First-principles data

Within a learned potential, non-crystalline La<sub>2</sub>O<sub>3</sub>–SiO<sub>2</sub> (48.1 mol% La<sub>2</sub>O<sub>3</sub>, 51.9 mol% SiO<sub>2</sub>) is found to have a density (d) of 5.152 g/cc, a number density of atoms of 65.37 atoms/nm³ and a cation coordination number (average) of 6.098.
Within r2SCAN+rVV10, non-crystalline Se<sub>59</sub>Ge<sub>16</sub>Te<sub>16</sub>Sb<sub>9</sub> (remark: a learned potential made the glass) is found to have a mass per unit volume of 4.666 g/cc, an elastic modulus of 16.1 GPa, a mean coordination number ⟨r⟩ of 2.45, a mean nearest-neighbour bond distance of 2.496 Å and an energy of formation of -0.112 eV per atom.
non-crystalline S<sub>50</sub>Sb<sub>27</sub>Se<sub>18</sub>Ge<sub>5</sub> was studied in r2SCAN+rVV10 (remark: a learned potential made the glass), where its mass per unit volume equals 4.001 g/cc, its elastic modulus equals 20.1 GPa, its mean nearest-neighbour bond distance equals 2.451 Å and its energy of formation equals -0.142 eV per atom.
non-crystalline S<sub>64.5</sub>Ge<sub>21.5</sub>Sb<sub>14</sub> was studied in a learned potential, where its density (d) equals 2.999 g/cc, its number density of atoms equals 33.86 atoms/nm³ and its average coordination equals 2.589.